optPBE-vdW run on Ag2BiAsO6 (C2), +2.4% uniaxial strain along [100] finished: energy relative to the unstrained cell = 2.926 meV/atom, uniaxial stress, positive in tension = 2.833 GPa
PET-OMat-S (machine-learned potential) run on MgCd₂Ge₃As₆ (C2, no. 5) finished: bulk modulus = 49 GPa
MACE-MPA-0 (machine-learned potential) run on MoTaC2 (P3m1) (remark: without LO-TO splitting) finished: top optical phonon = 598 cm-1
PET-OMat-S (machine-learned potential) run on BaPd2 (P6/mmm) finished: elastic constant C44 = 18.47 GPa, Poisson's ratio (Hill average) = 0.311, longitudinal speed of sound in a polycrystal = 3.424 km/s, transverse speed of sound in a polycrystal = 1.794 km/s, elastic Debye temperature = 199.3 K
r2SCAN run on Nb₃WMo₄ (P4/mmm, no. 123) finished: volume = 16 Å³/atom
HSE06 run on Zr₂ZnAl (I4/mmm, no. 139) finished: calculated band gap = 0.0 eV
PBEsol run on InGaAlAs₃ (Cc, no. 9) finished: volume = 24 Å³/atom
HSE06 run on YCr₂SiP (I4mm, no. 107) (remark: not the ground state) finished: density of states within about 0.2 eV of the Fermi level = 0.348 states/eV per atom, spin polarisation near the Fermi level = 9.51 %, largest spin moment on one atom = 3.328 μB
optB88-vdW run on AgTlSnF6 (P312) (remark: doubtful) finished: hole mass (harmonic mean over directions) = 6.772 m_e
optPBE-vdW run on VW (Fd3̄m, no. 227) finished: lowest optical phonon at the zone centre (negative if imaginary) = 184.4 cm⁻¹
HSE06 run on LiScSn₂O₆ (R3, no. 146), uniaxially strained by +2.4% along [0001], zero transverse strain finished: lowest optical phonon at the zone centre (negative if imaginary) = 143.8 cm⁻¹
HISS run on CoB (Pnma, no. 62) (remark: without LO-TO splitting) finished: top optical phonon = 743 cm-1
HSE12s+SOC run on LaNi4Al (Cmmm) finished: density of states within about 0.2 eV of the Fermi level = 0.273 states/eV per atom
PBEsol run on Ag₂HgGeS₃Te (Cm, no. 8), (001) in-plane biaxial strain of +3%, no out-of-plane cell relaxation finished: energy relative to the unstrained cell = 13.51 meV/atom, mean in-plane stress, positive in tension = 2.848 GPa
GFN1-xTB (tight binding) run on In5P2As3 (Cm) (remark: without LO-TO splitting) finished: top optical phonon = 337 cm-1
MGGAC run on Ti₅Cu (Cmmm, no. 65), fixed V₅Cu cell finished: density of states within about 0.2 eV of the Fermi level = 1.435 states/eV per atom